DFT results

Q: What does r2SCAN give for the Sn_Ga–In_Ga complex in hexagonal gallium nitride (q = +1) (remark: such values missed their lab check)?
A: The N 1s binding energy shift relative to defect-free bulk in the initial-state approximation (single atom 1.3 Å from the defect centre) is 0.67 eV, the N 1s binding energy shift relative to defect-free bulk in the initial-state approximation (single atom 2.2 Å from the defect centre) is 0.88 eV, the initial-state N 1s core-level binding-energy shift relative to the perfect crystal, averaged over 2 atoms 2.6 Å from the defect center is 0.25 eV, the initial-state N 1s core-level binding-energy shift relative to the perfect crystal, averaged over 2 atoms 3.2 Å from the defect center is 0.78 eV, the N 1s binding energy shift relative to defect-free bulk in the initial-state approximation (single atom 3.6 Å from the defect centre) is 0.21 eV and the N 1s binding energy shift relative to defect-free bulk in the initial-state approximation (single atom 4.6 Å from the defect centre) is 0.52 eV.